DFT results

In2O3 (cubic, Ia-3) with a substitutional Se content of 9.5×10²⁰/cm³ (3.12% of In lattice sites) (neutral impurity under periodic boundary conditions, site surrounded by 6 O, site-symmetry group 1, cell held at the undoped r2SCAN lattice, without spin-orbit coupling) was studied in LAK on r²SCAN geometries (remark: the same calculation in HSE06 missed its lab check; another form is close in energy, and other methods may prefer it), where its Fermi level above the valence band edge equals 3.110 eV, its rise of the absorption edge equals 1.208 eV, its optical effective mass of the electrons equals 0.416 m_e and its unscreened plasma energy equals 1.78 eV.